First-principles data

At the DFT (r2SCAN) level, HfZrO4 in P-421m (on the lattice of HfTiO4) shows a mean distance to the nearest neighbour of 2.018 Å and a mean distance from the Zr site to its 6 nearest neighbours of 2.034 Å.

At the hybrid DFT (HSE06) level, cubic RbRaF6 in #200 (under uniaxial strain of +2% in the [001] direction, other dimensions fixed) (remark: doubtful: this method may have relaxed the cell to another structure than the given one) shows a density of states within about 0.2 eV of the Fermi level of 0.557 states/eV per atom, an energy relative to the unstrained cell of -37.89 meV/atom and a uniaxial stress, positive in tension of -5.832 GPa.

At the DFT (PBEsol) level, orthorhombic Zr3Ga in #59 shows a density of states within about 0.2 eV of the Fermi level of 0.957 states/eV per atom, a shear modulus (Hill average) of 35.48 GPa, a Young's modulus (Hill average) of 95.77 GPa, a Poisson's ratio (Hill average) of 0.350, a longitudinal speed of sound in a polycrystal of 4.652 km/s and a transverse speed of sound in a polycrystal of 2.237 km/s.

At the r2SCAN+rVV10 level, Pb3SnS4 in Amm2 (+0.8% biaxial strain in the (001) plane) shows a lowest optical phonon at the zone centre (negative if imaginary) of -63.77 cm⁻¹.

According to DFT (PBEsol), tetragonal Sn2SiGeO8 in #119 has a bulk modulus of 197 GPa.

According to hybrid DFT (HSE06), BiScF6 in R-3 has a volume of 19.7 Å³ per atom.

At the HISS level, monoclinic K3Sc3Se2STe3 in #8 (+1.6% [100] uniaxial strain) shows a computed smallest direct gap of 2.707 eV.

According to PBEsol+SOC, half-Heusler HfPdSn (at p = 1.5 GPa) has a computed smallest direct gap of 1.016 eV.

At the DFT (r2SCAN) level, trigonal InAuNiSn in #156 ((11-20) biaxial strain, ε = +0.75%) (remark: doubtful) shows an energy relative to the unstrained cell of 0.805 meV/atom.

Experimentally, Sr2SiO4 (phase not stated) has a formation enthalpy of -549.99 kcal/mol (298 K). At the PBEsol+D3(BJ) level, monoclinic Sr2SiO4 in #11 (remark: doubtful: it includes the strain energy of another functional's geometry) shows a formation energy of -3.09 eV per atom.

According to DFT (r2SCAN), monoclinic Ag2ZnGeSeS3 in #8 has a formation energy of -0.45 eV per atom.

At the DFT (PBEsol) level, half-Heusler LaPtBi in F-43m shows a highest zone-centre vibration of the computed cell of 150.3 cm⁻¹.

According to SevenNet-l3i5 (machine-learned potential), tetragonal Co2Ni4In2BC in #139 has a formation energy of -0.13 eV per atom.

According to DFT (PBEsol), orthorhombic CdGePAs in #24 has a computed smallest direct gap of 0.252 eV.

According to PET-OMAD-S (machine-learned potential), CaAlSb in I4/mmm has a bulk modulus of 46 GPa.

At the r2SCAN+SOC level, orthorhombic Ba4Zn3CdSn4 in #44 (remark: doubtful: it includes the strain energy of another functional's geometry) shows an energy of mixing from BaZnSn and BaCdSn in the P63/mmc structure of 5.681 meV/atom.

At the r2SCAN+D3(BJ) level, α-HgS (+0.75% [0001] uniaxial strain) shows an energy relative to the unstrained cell of 0.154 meV/atom and a uniaxial stress, positive in tension of 0.300 GPa.

According to TM, tetragonal BaFe2Sb2 in #139 (remark: not the ground state) has a computed band gap of 0.00 eV.

According to r2SCANh, trigonal MgCd2S3 in #164 (-1.5% biaxial (0001) strain at constant perpendicular cell length) has a computed band gap of 2.00 eV.

According to r2SCAN+SOC, orthorhombic TaPt in #63 (+3% biaxial (010) strain at constant perpendicular cell length) has a density of states within about 0.2 eV of the Fermi level of 0.750 states/eV per atom, a mean Fermi velocity of 3.107 10⁵ m/s, an energy relative to the unstrained cell of 46.80 meV/atom and a mean in-plane stress, positive in tension of 14.08 GPa.

According to rVV10, HfSnS4 in P3m1 (+4.5% uniaxial strain along [1-100]) has an energy relative to the unstrained cell of 16.04 meV/atom and a uniaxial stress, positive in tension of 4.785 GPa.

At the r2SCAN+D3(BJ) level, monoclinic BiSeBr in #11 shows a highest zone-centre vibration of the computed cell of 182.8 cm⁻¹.

At the r2SCAN+SOC level, orthorhombic NbRu2Mo3 in #38 shows a density of states within about 0.2 eV of the Fermi level of 0.766 states/eV per atom.

At the hybrid DFT (HSE06) level, tetragonal Ag2ZnPbS4 in #82 ((001) biaxial strain, ε = -1.5%) shows a computed smallest direct gap of 0.813 eV, an energy relative to the unstrained cell of 1.748 meV/atom and a mean in-plane stress, positive in tension of -0.783 GPa.

According to MN15-L, tetragonal BeZnCd2Se4 in #111 has a hole mass (harmonic mean over directions) of 0.369 m_e.

According to DFT (PBEsol), CaCdCu4O6 in Pmm2 (+3% biaxial strain in the (100) plane) has a lowest optical phonon at the zone centre (negative if imaginary) of 69.48 cm⁻¹.

According to HISS, tetragonal NaIn3P2Te2 in #115 has a computed smallest direct gap of 1.628 eV.

According to HSE06+D3(BJ), orthorhombic Al3VO4Cl4 in #42 has a shear modulus (Hill average) of 38.23 GPa, a Young's modulus (Hill average) of 92.85 GPa, a largest spin moment on one atom of 1.616 μB and a Poisson's ratio (Hill average) of 0.214.

At the DFT (LDA) level, hexagonal Sc2SbBi in #194 shows a density of states within about 0.2 eV of the Fermi level of 0.241 states/eV per atom, a shear modulus (Hill average) of 39.53 GPa, a Young's modulus (Hill average) of 100.5 GPa, an elastic constant C11 of 107.9 GPa, an elastic constant C12 of 48.82 GPa and an elastic constant C13 of 57.98 GPa.

According to HSEsol, Sr2Pd3In in R-3m has a computed band gap of 0.00 eV.

As measured, unstrained NbIr (phase not stated) has a band gap of 0 eV (a metal, no gap). According to hybrid DFT (HSE06), tetragonal NbIr in #123 ((110) biaxial strain, ε = +0.8%) has a computed band gap of 0.00 eV.

At the PET-OMat-S (machine-learned potential) level, Nb6Mo4CoRu in I4/mmm shows a bulk modulus of 208 GPa.